formula	space group	system	theory	remark	result
wurtzite beryllium oxide	-	point defect K_Be	HSE06	the host's gap may be too narrow; not checked against measurements	(+/0) thermodynamic transition level above the valence band edge 0.95 eV; (+/0) thermodynamic transition level below the conduction band edge 8.62 eV; (0/−) thermodynamic transition level above the valence band edge 1.61 eV; (0/−) thermodynamic transition level below the conduction band edge 7.95 eV
MgZnO2 (Pmc21) with Al on 6.25% of the Mg sites (1.3×10²¹ cm⁻³)	-	ordered alloy, periodic array of neutral dopants, at the undoped r2SCAN lattice, no spin-orbit coupling	TASK on r2SCAN geometries	the same calculation in HSE06 missed its lab check	calculated carrier-induced bandgap shift at matched electron density (undoped host, uniform neutralising background) -0.095 eV; upward shift of the absorption onset energy (pristine host, same electron density, uniform neutralising background) 0.948 eV; electron effective mass from the plasma frequency (undoped host in jellium, same n) 0.512 m0; bare plasma energy of the jellium-doped host at the same electron density 1.89 eV
4H-SiC	P63mc	Mg on Si's site next to Si on C's site, 4H polytype, charge +3, spin 1/2, on the quasi-cubic site of C and the quasi-cubic site of Si, about Cs symmetry, nucleus: Mg with 3 C at 2.15 to 2.52 Å and 3 Si at 2.37 to 2.39 Å, part of the defect, 2.37 Å from the atom with the most spin	r2SCAN on HSE06 geometries	the isotropic part lacks core polarization	A_iso(²⁵Mg) -7.06 MHz; axial component b of the ²⁵Mg hyperfine tensor (A∥ = A_iso + 2b) -4.36 MHz
GaAs(100)-(2 × 2) As-dimer surface, each dimer holding one H	-	etch step *AsH + HI(g) → I (on 2 Ga) + *AsH-H (HI splitting its H-I bond), 1.28 nm^2 surface supercell	r2SCAN+rVV10	-	ZPVE correction to the activation barrier from the adsorbed state -0.04 eV; ZPE correction to the transition-state energy (vs. separated reactants) -0.02 eV; zero-point energy correction to the pre-reaction adsorption energy 0.02 eV; ZPE correction to the reaction energy (separated reactants → product) 0.07 eV
post-reactive complex in the gas-phase reaction of TaF5 with HBr to give TaBrF4 and HF	-	spin singlet	ωB97M-V//ωB97X-D3(BJ)	not checked against measurements	relative enthalpy ΔH at 298 K (isolated reactants taken as zero) 0.4 kJ/mol
Al(C2H5)3 on hfac-covered Al-terminated θ-CuAl2(001) (2.2 hfac per nm²)	-	1.83 nm² cell, hfac: hexafluoroacetylacetonate	RPBE//rev-vdW-DF2	the same calculation in rev-vdW-DF2 missed its lab check on clean surfaces; the layer rearranges into a lower form than its reference; the search may have missed a lower arrangement of the layer; the clean surface's cell may differ in width; it binds differently on the clean surface	ΔE_ads relative to the clean surface (positive = weaker adsorption) 0.47 eV
ligand redistribution WH(O)F3(g) + SiH4(g) → WH2(O)F2(g) + SiH3F(g)	-	-	transition-state theory with Eckart tunneling on ωB97M-V//ωB97X-D3(BJ) (ωB97X-V for some structures)	not checked against measurements; part of the path wasn't followed, so the barrier may be higher	log10(k∞/cm³ molecule⁻¹ s⁻¹) at 100 °C -23.7; log10(k∞/cm³ molecule⁻¹ s⁻¹) at 200 °C -21.5; log10(k∞/cm³ molecule⁻¹ s⁻¹) at 300 °C -20.1; log10(k∞/cm³ molecule⁻¹ s⁻¹) at 400 °C -19.0
Si(100)-(2×1), with one H on each dimer atom	-	etch step (*Si)2SiBr2 + Br(g) → (*Si)SiBr3 + *Si• (Br• breaking the Si-Si back bond; once the site has reacted with 1 HBr), 1.18 nm² cell	r2SCAN+rVV10	not checked against measurements; the path was followed in a higher electronic state; without the halogen atom's spin-orbit coupling	energy of reaction, separated reactants to product -1.37 eV
reaction Mo(CH3C(CH2)(CH3)N)((CH3)3CN)* → Mo((CH3)3CN)* + CH3C(CH2)(CH3)N* on Si-terminated Mo5Si3(110)	-	-	harmonic transition-state theory on r2SCAN+rVV10//rev-vdW-DF2	the same calculation in rev-vdW-DF2 missed its lab check on barriers	log10 of the forward rate constant in s⁻¹ at 200 °C -0.5; log10 of the forward rate constant in s⁻¹ at 300 °C 1.9; log10 of the forward rate constant in s⁻¹ at 400 °C 3.6; log10 of the reverse rate constant in s⁻¹ at 300 °C, per site at unit coverages 5.9
hydroxylated α-cristobalite SiO2(101) (single silanols, 4.9 OH/nm²)	-	band of the bend of OH bonded to Si (the lower in wavenumber of 2 such; one mode per cell) at the reacting site after the step O-SiH2I* + H2O → O-SiH2(OH)* + HI (earlier: SiH2I2 binds at O-H and loses I as HI), supercell cross-section 1.6 nm²	r2SCAN+rVV10	not checked against measurements; the product may have lower forms	integrated IR absorption intensity per cell, polarised along the surface normal 26 km/mol
gas-phase electron-impact dissociative ionization of MoCl5·THF to neutral MoCl4·THF + Cl⁺, with 2 electrons outgoing	-	thf: tetrahydrofuran	ωB97M-V//ωB97X-D3(BJ)	not checked against measurements	0 K thermochemical threshold energy 14.59 eV
cubic strontium titanate	-	point defect Cd_Ti, under the most favourable growth conditions for the dopant, Δμ_Cd = -1.42 eV and Δμ_Ti = -8.87 eV relative to the elemental phases	r2SCAN with HSE06 band edges	not checked against measurements	E_form at the VBM (q = 0) 3.23 eV; E_form at the VBM (q = -1) 4.02 eV; E_form at the VBM (q = -2) 4.68 eV; defect formation energy at mid-gap 1.35 eV
GaAlSb2	P-4m2	Mo on Ga's site, an ordered alloy	r2SCAN+rVV10	-	Bader charge on Mo for defect charge state q = +1 0.60 e
In-Ga-Zn oxide (amorphous, 2:3:1 metal atomic ratio)	-	O atom (bonded to 3 Ga; 1.97 Å from the defect) at an O vacancy holding two H (charge +2; as one H on metal and a hydroxyl; the missing O was bonded to 2 In and 2 Ga; nearest metals Ga at 1.9 Å, Ga at 2.4 Å, In at 2.5 Å, In at 3.0 Å and In at 3.4 Å)	HSE06 on r2SCAN geometries	such values missed their lab check; a learned potential made the glass	¹⁷O C_Q 4.87 MHz
step Al(CH3)2* + ZrF4* → Al(CH3)2F* + ZrF3* on ZrAl3(110) (D0_23 structure, Al-terminated)	-	-	RPBE//rev-vdW-DF2	the saddle has no imaginary mode on a rigid slab	activation barrier with respect to the separately adsorbed reactants 0.60 eV
orthorhombic iridium monosilicide	No. 62	point defect S_i, at 1 bar S2, assuming no compound formation	RPBE on rescaled r2SCAN geometries	not checked against measurements	log₁₀ ceq (dissolved S atoms per host atom, T = 100 °C) -39.0; log₁₀ ceq (dissolved S atoms per host atom, T = 400 °C) -24.2; log₁₀ ceq (dissolved S atoms per host atom, T = 800 °C) -17.2